When trigonal NiPtO₄ (P-3m1, No. 164) (superlattice period 3 + 3) is calculated with DFT-r2SCAN, the hole conductivity effective mass (directional harmonic mean) is 2.550 m₀.

When SrCaGe2O6 (P4/mmm) (1 + 1 superlattice) is calculated with DFT-r2SCAN, the electron effective mass is 0.21 m₀.

In experiments on NbCr2 (Fd-3m), the formation enthalpy is -5 kcal/mol (298 K). When C15 NbCr₂ is calculated with RPA@r2SCAN, the formation energy from the elements is -0.06 eV atom⁻¹.

We ran PET-OMat-S (machine-learned potential) on rhombohedral Rh₂PtAl₄ (R-3m, No. 166) and found that its elastic constant C44 is 69.73 GPa, its Poisson's ratio (Hill) is 0.299, its polycrystalline longitudinal sound velocity is 5.669 km/s, its transverse wave speed cT in a polycrystalline solid is 3.036 km/s and its elastic Debye temperature θD is 408.4 K.

When hexagonal Ti₁₀VCr (P-62m, No. 189) (superlattice period 2 + 2) is calculated with DFT-PBEsol, the net magnetization is 0.16 μ_B/atom.

We ran DFT-PBEsol on tetragonal CoInSn (P4/nbm, No. 125) (superlattice period 2 + 2) and found that its formation energy from the elements is -0.08 eV atom⁻¹.

We ran DFT-r2SCAN on Cu2GeTeSe2 (Cmc21) and found that its volume is 23.2 Å^3/atom.

We ran SOGGA on hexagonal hafnium(IV) telluride (P6₃mc, No. 186) and found that its formation energy from the elements is -0.79 eV atom⁻¹.

When tetragonal Ti₄IrCu (P4/mmm, No. 123) is calculated with MACE-MPA-0 (machine-learned potential), the formation energy from the elements is -0.40 eV atom⁻¹.

We ran rVV10 on a sheet of SnAt2 (two layers, parallel, At over Sn) and found that its theoretical bandgap energy is 1.33 eV.

We ran HISS on a nanosheet of Mg₂Ga₂S₅ and found that its ionization potential (IP) is 6.48 eV.

We ran SG4 on orthorhombic Cs₂PdBiSb (Amm2, No. 38) (superlattice period 1 + 1) and found that its formation energy from the elements is -0.40 eV atom⁻¹.

When hexagonal Ir₄GaSn₂Pb (P-6m2, No. 187) (superlattice period 1 + 1) is calculated with vdW-DF-cx (remark: doubtful: it includes the strain energy of another functional's geometry), the formation energy from the elements is 0.08 eV atom⁻¹.

We ran PET-OMAD-S (machine-learned potential) on monoclinic Cu₂AlInBr₈ (C2, No. 5) (superlattice period 1 + 1) and found that its bulk modulus B is 7 GPa.

In the lab, MnTe (NiAs type, P63/mmc) shows an ordered moment of 5 μB (for Mn). When cubic manganese(II) telluride (Fm-3m, No. 225) is calculated with DFT-HSE06 (remark: not the ground state), the electronic DOS in a window of about ±0.4 eV centered on the Fermi energy is 0.157 states/eV per atom, the spin polarization around the Fermi energy is 42.46 % and the max. atomic spin moment ms is 4.486 μ_B.

When tetragonal BaMgSbH (P4/nmm, No. 129) is calculated with PET-OMat-S (machine-learned potential), the Voigt–Reuss–Hill shear modulus is 19.98 GPa, the isotropic Young's modulus in the Voigt–Reuss–Hill (VRH) scheme is 48.68 GPa, the elastic constant C11 is 73.65 GPa, the elastic constant C12 is 14.70 GPa, the elastic constant C13 is 21.72 GPa and the elastic constant C33 is 26.16 GPa.

When Zr6Al2BC (Fm-3m) (1 + 1 superlattice) is calculated with DFT (LDA) (remark: doubtful: it includes the strain energy of another functional's geometry), the formation energy from the elements is -0.45 eV atom⁻¹.

When Zr6CdIn (F4132) (2 + 2 superlattice) is calculated with revTPSS (remark: doubtful: it includes the strain energy of another functional's geometry), the formation energy from the elements is -0.20 eV atom⁻¹.

We ran DFT (LDA) on cubic CrIr₃ (Pm-3m, No. 221) and found that its formation energy from the elements is -0.19 eV atom⁻¹.

When NiPdB (P4/mbm) (1 + 1 superlattice) is calculated with DFT-PBEsol, the electronic DOS in a window of about ±0.4 eV centered on the Fermi energy is 0.572 states/eV per atom.

We ran PET-MAD-S 1.6 (machine-learned potential) on monoclinic CaMgTaN₃ (C2, No. 5) and found that its formation energy from the elements is -1.37 eV atom⁻¹.

We ran PBE0 on tetragonal aluminium telluride (I4₁md, No. 109) and found that its median optical transition energy is 6.187 eV.

We ran DFT (LDA) on a nanosheet of chromium thiochloride (bilayer, 0° twist, Cl atop Cl) and found that its net magnetization is 1.00 μ_B/atom.

We ran DFT-HSE06 on monoclinic Sn₂Ge₂SeSTe₂ (Pc, No. 7) (superlattice period 2 + 2) and found that its Se–neighbour distance averaged over the 6 closest atoms is 2.956 Å and its S–neighbour distance averaged over the 6 closest atoms is 2.930 Å.

We ran DFT-PBEsol on orthorhombic MgCdZn₂Se₄ (Pmm2, No. 25) and found that its volume is 24.7 Å^3/atom.

When A15 Mo₃Al is calculated with DFT-HSE06 (remark: doubtful: it includes the strain energy of another functional's geometry), the formation energy from the elements is -0.24 eV atom⁻¹.

When V4InGaC2 (P-3m1) (2 + 2 superlattice) is calculated with DFT-PBEsol, the volume is 12.3 Å^3/atom.

We ran DFT-r2SCAN on tetragonal Mg₄Ru₂CuAg (P4/mmm, No. 123) (superlattice period 3 + 3) and found that its volume is 15.5 Å^3/atom.

When Na2NbCl2Br4 (C2/m) is calculated with DFT-r2SCAN, the Na–neighbour distance averaged over the 11 closest atoms is 3.546 Å.

When rhombohedral Hf₄Zr₃Ti₃Rh₂ (R-3m, No. 166) (superlattice period 1 + 1) is calculated with MGGAC, the electronic DOS in a window of about ±0.4 eV centered on the Fermi energy is 1.097 states/eV per atom.

We ran DFT-PBEsol on Pd4Ag2AlGa (Pmmm) (2 + 2 superlattice) and found that its formation energy from the elements is -0.53 eV atom⁻¹.

When HfTiS4 (P-3m1) (1 + 1 superlattice) is calculated with HSE06+D3, the volume is 21.1 Å^3/atom.